At the HSE06 level, interstitial F in YAl3N4 (Cm) (an ordered alloy) shows a nearest-neighbour F–Al distance, charge state -1 of 1.96 angstrom.